Calculated properties

Compound, Space group, System, Theory, Remark, Result
TiNbF6, No. 225, -, SevenNet-0 (machine-learned potential), -, shear modulus (Hill average) 29.01 GPa; Young's modulus (Hill average) 79.19 GPa; elastic constant C11 246.8 GPa; elastic constant C12 22.83 GPa; elastic constant C44 5.99 GPa; Poisson's ratio (Hill average) 0.365
anatase-type zirconia, -, -, PBEsol, -, electron effective mass 0.61 electron masses
As2Sb2Se3Te3, No. 6, -, MACE-MPA-0 (machine-learned potential), doubtful: it relaxed to a cell whose proportions differ from the given one's by over 8%, lowest optical phonon at the zone centre (negative if imaginary) 16.67 cm⁻¹
Ti2Pt3S3Se7, No. 156, P = 1 GPa, HSE06+D3(BJ), -, calculated band gap 0.00 eV
MgVO3, No. 63, "biaxial ε∥ = -1%, (010) plane", r²SCAN, -, lattice constant a 5.195 Å; lattice constant b 10.20 Å; lattice constant c 5.173 Å; density 2.987 g/cm³; mean distance to the nearest neighbour 1.824 Å; shortest distance from O to its first shell of neighbours 1.659 Å
strontium hexafluoroaurate (SrAu2F12), No. 115, -, SG4, doubtful, hole mass (harmonic mean over directions) 4.226 m_e
Ba2RuBiO6, Fm-3m, -, PBEsol, not the ground state; doubtful: the gap is so narrow that the bands may be inverted, hole mass (harmonic mean over directions) 0.210 m_e
Ca2Cd3Cu2, No. 12, -, PBEsol, -, volume 21.0 Å³ per atom
La3Pt2Ge2, Immm, -, optPBE-vdW, -, density of states within about 0.2 eV of the Fermi level 0.791 states/eV per atom
Zr2AuIn3, No. 166, -, vdW-DF-cx, -, formation energy -0.23 eV per atom
RbGaBiH, P3m1, -, HSEsol, -, electron effective mass 0.03 electron masses
Ba2CoLiN, No. 123, -, HSE06, -, bulk modulus 49 GPa